At the r²SCAN+rVV10 level, CaNbVO6 in P1 (remark: without LO-TO splitting) shows a highest Γ-point phonon frequency of 905 cm⁻¹.
At the r²SCAN, static, by perturbation theory level, orthorhombic Sr2SnS4 in Ama2 shows a static Kurtz–Perry coefficient dKP of 10.09 pm/V and a zero-frequency NLO coefficient d for co-polarized fields, maximized over direction of 15.83 pm/V.
At the r²SCAN, for the best-conducting or the mean polarisation level, monoclinic AgCu3Ga6O9 in P21/m (wavelength: 633, thickness: 10) shows a lowest plasmon resonance energy (max-conductivity or avg. polarization) of 2.10 eV.
At the optB86b-vdW level, rhombohedral LiTe3 in R-3m shows a formation energy from the elements of -0.21 eV per atom.
At the r²SCAN+rVV10 level, orthorhombic Be2Ru(CN)6 in Immm shows a volume per atom of 18.6 Å³ per atom.
According to r²SCAN+rVV10, tetragonal Cs2PbI2Br2 in I4/mmm has a calculated density of 4.52 g/cm³, a formation energy with respect to competing phases of 14 meV atom⁻¹ and an atomization energy per atom of 3.00 eV per atom.
Measurements on PtI2 (P21/c) find a density of 7.65 g/cm³. At the r²SCAN+D4 level, monoclinic PtI2 in C2/m shows a calculated density of 7.14 g/cm³ and a formation energy with respect to competing phases of 48 meV atom⁻¹.
According to r²SCAN, cubic TiPdSb in F-43m has a formation energy from the elements of -0.56 eV per atom.
At the r²SCAN level, tetragonal ZnBe4Se5 in I-4m2 shows a net magnetic moment μ of 0.00 μB per atom.
According to r²SCAN, rhombohedral Ba2Mg3Cd in R-3m has a phonon-limited resistivity at 300 K along the most conductive direction (r2SCAN) of 79.78 uOhm cm.
According to r²SCAN+rVV10, K2CuGaP2 in Pmmn has a computed Kane parameter Ep for the transition across the lowest direct bandgap of 1.28 eV.
In the lab, Pb2BiAuTe2S3 (Pmmn) shows a density of 8.347 g/cm³ (buckhornite, orthorhombic, calculated from X-ray cell). At the r²SCAN+rVV10 level, Pb2BiAuTe2S3 in Pmmn shows a calculated density of 8.16 g/cm³, a formation energy with respect to competing phases of -7 meV atom⁻¹, an atomization energy per atom of 3.41 eV per atom and a total DOS at the Fermi energy of 0.07 per eV per atom.
According to r²SCAN, monoclinic ScTaO3F2 in Pc has a net magnetic moment μ of 0.00 μB per atom.
According to a calculation of effective masses (r²SCAN on HSE06's structure, without spin-orbit coupling), tetragonal Sr2PbO4 in I4/mmm has an average effective mass of holes of 0.97 m_0, an electron DOS mass of 0.42 m_0, a lightest principal electron mass of 0.43 m_0, a maximum directional electron effective mass of 0.43 m_0, an interband spacing to the next-higher band at the electron band edge of 2.77 eV and a density of states effective mass of holes mdh of 2.64 m_0.
According to r²SCAN, rhombohedral Ba2BiNbO6 in R-3 has an electron band mass of 0.63 m_0.
According to r²SCAN, Ta3CAs in Cmcm has a computed Eg of 0.00 eV.